{"formula": "Zr3Ir5", "sg": "Cmmm, orthorhombic", "xc": "r2SCAN", "density of states at the Fermi level [per eV per atom]": 0.42}
{"formula": "Y8Ni2Ru", "sg": "C2/m, monoclinic", "xc": "r2SCAN", "density of states at the Fermi level [per eV per atom]": 0.93}
{"formula": "In3Ga", "sg": "Fm-3m", "xc": "r2SCAN", "density of states at the Fermi level [per eV per atom]": 0.46}
{"formula": "Sc4Pt", "sg": "I4/m", "xc": "r2SCAN", "density of states at the Fermi level [per eV per atom]": 0.53}
{"formula": "Ba3Ag2As4", "sg": "C2/m", "xc": "r2SCAN+rVV10", "density of states at the Fermi level [per eV per atom]": 0.096}
{"formula": "CaAgAu2Zn4", "sg": "R-3m, rhombohedral", "xc": "r2SCAN", "density of states at the Fermi level [per eV per atom]": 0.30}
{"formula": "YSc4Hf", "sg": "Amm2, orthorhombic", "xc": "r2SCAN", "density of states at the Fermi level [per eV per atom]": 1.20}
{"formula": "Pd8InP2", "sg": "C2/m, monoclinic", "xc": "r2SCAN", "density of states at the Fermi level [per eV per atom]": 0.33}